Calculated properties

| compound | symmetry | case | functional | result |
|---|---|---|---|---|
| CaK2Se2 | P-3m1 | +1.6% biaxial strain in the (10-10) plane | DFT-PBEsol | average electron effective mass 0.25 mₑ |
| Ru2Ir3Co | No. 38 | -2% uniaxial strain along [100] | DFT (LDA) | calculated band gap 0.00 eV |